First-principles data

Ra3P4 in Fdd2 by r²SCAN+rVV10 → electron occupation of the 3p subshell per phosphorus atom 4.2, mean energy of the filled phosphorus 3p states measured from the valence band edge -2.53 eV